First-principles data

Q: What does r2SCAN+rVV10 give for (001)-oriented polar orthorhombic Hf0.5Zr0.5O2 (space group Pca2_1) between short-circuited (110)-oriented palladium electrodes (8 cation planes thick, ordered alloy, fcc Pd strained to fit the film, abrupt single-domain model, polarization counted from cubic fluorite, polarized from bottom to top, with one O moved from the film's outermost layer into the electrode at the bottom interface, one per 79 Å², neutral cell, planes counted from the interface that the polarization points away from) (remark: not checked against measurements; an electrode reconstructed; the defect may be spread over several sites)?
A: The mean net Bader charge on the cations of cation layer 1 is 2.57 e, the mean net Bader charge on the cations of cation layer 2 is 2.66 e, the mean net Bader charge on the cations of cation layer 3 is 2.67 e, the mean net Bader charge on the cations of cation layer 4 is 2.67 e, the mean net Bader charge on the cations of cation layer 5 is 2.67 e and the mean net Bader charge on the cations of cation layer 6 is 2.67 e.

Q: What does r2SCAN+rVV10 give for a shorted BaTiO3-based FeCAP (P4mm phase, (001) orientation) with Fe(001) electrodes (16 cation planes thick, ending in TiO2 below and BaO above, bcc Fe strained to fit the film, abrupt single-domain model, polarized away from the top interface, reached by spontaneous reversal from the opposite polarity, planes counted from the interface that the polarization points away from) (remark: not checked against measurements)?
A: The mean net Bader charge on the cations of cation layer 1 is 1.45 e, the mean net Bader charge on the cations of cation layer 2 is 2.27 e, the mean net Bader charge on the cations of cation layer 3 is 1.56 e, the mean net Bader charge on the cations of cation layer 4 is 2.28 e, the mean net Bader charge on the cations of cation layer 5 is 1.56 e and the mean net Bader charge on the cations of cation layer 6 is 2.28 e.

Q: What does r2SCAN+rVV10 give for an MFM capacitor of tetragonal (P4mm) PbZr0.5Ti0.5O3 (001) with its Ir-terminated IrAl(001) top and bottom electrodes shorted (17 cation planes thick, ending in PbO, ordered alloy, CsCl-type IrAl strained to fit the film, abrupt single-domain model, planes counted from the interface that the polarization points away from) (remark: not checked against measurements; the electrode is strained by up to 5.7%)?
A: The mean net Bader charge on the cations of cation layer 1 is 1.38 e, the mean net Bader charge on the cations of cation layer 2 is 2.45 e, the mean net Bader charge on the cations of cation layer 3 is 1.40 e, the mean net Bader charge on the cations of cation layer 4 is 2.45 e, the mean net Bader charge on the cations of cation layer 5 is 1.40 e and the mean net Bader charge on the cations of cation layer 6 is 2.45 e.

Task: estimate the r2SCAN+rVV10 result for a shorted capacitor of polar (Pca21) Hf0.5Zr0.5O2 (001) between O-ended IrO2(100) electrodes (8 cation planes thick, ordered alloy, rutile IrO2 strained to fit the film, abrupt single-domain model, polarization counted from cubic fluorite, with 1 O added for each outermost cation at its top interface, polarized toward the top interface, planes counted from the interface that the polarization points away from) (remark: not checked against measurements).
Answer: mean net Bader charge on the cations of cation layer 1 2.65 e, mean net Bader charge on the cations of cation layer 2 2.66 e, mean net Bader charge on the cations of cation layer 3 2.67 e, mean net Bader charge on the cations of cation layer 4 2.67 e, mean net Bader charge on the cations of cation layer 5 2.67 e and mean net Bader charge on the cations of cation layer 6 2.67 e

Task: estimate the r2SCAN+rVV10 result for a shorted FeCAP made of (001)-oriented Pca21 Hf0.5Zr0.5O2 and (111)-oriented, titanium-terminated TiN electrodes (8 cation planes thick, ordered alloy, rock-salt TiN strained to fit the film, abrupt single-domain model, polarization counted from cubic fluorite, with Ru in place of the metal of the electrode's first plane at its top interface, polarized toward the top interface, planes counted from the interface that the polarization points away from) (remark: not checked against measurements).
Answer: mean net Bader charge on the cations of cation layer 1 2.26 e, mean net Bader charge on the cations of cation layer 2 2.66 e, mean net Bader charge on the cations of cation layer 3 2.66 e, mean net Bader charge on the cations of cation layer 4 2.67 e, mean net Bader charge on the cations of cation layer 5 2.67 e and mean net Bader charge on the cations of cation layer 6 2.67 e

Task: estimate the r2SCAN+rVV10 result for a shorted capacitor of polar (Pca21) Hf0.5Zr0.5O2 (001) between Ti(0001) electrodes (8 cation planes thick, ordered alloy, hcp Ti strained to fit the film, abrupt single-domain model, polarization counted from cubic fluorite, polarized from bottom to top, with one O moved from the film's outermost layer into the electrode at the top interface, one per 79 Å², neutral cell, planes counted from the interface that the polarization points away from) (remark: not checked against measurements; the film became distorted at an interface).
Answer: mean net Bader charge on the cations of cation layer 1 2.18 e, mean net Bader charge on the cations of cation layer 2 2.67 e, mean net Bader charge on the cations of cation layer 3 2.67 e, mean net Bader charge on the cations of cation layer 4 2.67 e, mean net Bader charge on the cations of cation layer 5 2.67 e and mean net Bader charge on the cations of cation layer 6 2.63 e

Q: What does r2SCAN+rVV10 give for a shorted capacitor of polar (Pca21) ZrO2 (001) between Ir(110) electrodes (8 cation planes thick, fcc Ir strained to fit the film, abrupt single-domain model, polarization counted from cubic fluorite, polarized from bottom to top, with one O moved from the film's outermost layer into the electrode at the top interface, one per 80 Å², neutral cell, planes counted from the interface that the polarization points away from) (remark: not checked against measurements; an electrode reconstructed; the defect may be spread over several sites)?
A: The mean net Bader charge on the cations of cation layer 1 is 2.60 e, the mean net Bader charge on the cations of cation layer 2 is 2.68 e, the mean net Bader charge on the cations of cation layer 3 is 2.68 e, the mean net Bader charge on the cations of cation layer 4 is 2.68 e, the mean net Bader charge on the cations of cation layer 5 is 2.68 e and the mean net Bader charge on the cations of cation layer 6 is 2.68 e.

Q: What does r2SCAN+rVV10 give for a shorted PbTiO3-based FeCAP (P4mm phase, (001) orientation) with Fe(001) electrodes (PbO-ended film 17 cation planes thick, bcc Fe electrodes in-plane matched to the film, abrupt single-domain, plane numbering increasing along P) (remark: not checked against measurements)?
A: The mean net Bader charge on the cations of cation layer 1 is 1.32 e, the mean net Bader charge on the cations of cation layer 2 is 2.30 e, the mean net Bader charge on the cations of cation layer 3 is 1.43 e, the mean net Bader charge on the cations of cation layer 4 is 2.30 e, the mean net Bader charge on the cations of cation layer 5 is 1.43 e and the mean net Bader charge on the cations of cation layer 6 is 2.30 e.

Task: estimate the r2SCAN+rVV10 result for a shorted FeCAP made of (001)-oriented Pca21 Hf0.5Zr0.5O2 and (100)-oriented, oxygen-terminated RuO2 electrodes (8 cation planes thick, ordered alloy, rutile RuO2 strained to fit the film, abrupt single-domain model, polarization counted from cubic fluorite, with 1/2 H added for each outermost cation at its top interface, polarized away from the top interface, planes counted from the interface that the polarization points away from) (remark: not checked against measurements).
Answer: mean net Bader charge on the cations of cation layer 1 2.66 e, mean net Bader charge on the cations of cation layer 2 2.67 e, mean net Bader charge on the cations of cation layer 3 2.67 e, mean net Bader charge on the cations of cation layer 4 2.67 e, mean net Bader charge on the cations of cation layer 5 2.67 e and mean net Bader charge on the cations of cation layer 6 2.67 e

Task: estimate the r2SCAN+rVV10 result for a hexagonal wurtzite Al0.67Sc0.33N(0001) slab between the Ti-terminated (111) surfaces of two TiN electrodes shorted together (8 cation planes thick, ordered alloy with zigzag chains of the rarer cation, rock-salt TiN strained to fit the film, abrupt single-domain model, with Al in place of all the outermost cations at its top interface, polarized away from the top interface, planes counted from the interface that the polarization points away from) (remark: not checked against measurements; the electrode is strained by up to 5.6%).
Answer: mean net Bader charge on the cations of cation layer 1 2.34 e, mean net Bader charge on the cations of cation layer 2 2.24 e, mean net Bader charge on the cations of cation layer 3 2.22 e, mean net Bader charge on the cations of cation layer 4 2.22 e, mean net Bader charge on the cations of cation layer 5 2.23 e and mean net Bader charge on the cations of cation layer 6 2.22 e